First-principles data

crystal	space group	functional	bulk modulus [GPa]
RbNbSe3	Amm2, #38	DFT-PBEsol	34